First-principles data

Compound, Symmetry, Method, Remark, ΔE_mix vs. P63mc Na6ZnSe4 and P63mc Na6ZnS4 [meV atom⁻¹]
orthorhombic ZnNa6Se2S2, Cmc21, LDA, doubtful: it includes the strain energy of another functional's geometry, 1.310
hexagonal ZnNa6Se3S, P63mc, LDA, doubtful: it includes the strain energy of another functional's geometry, 2.869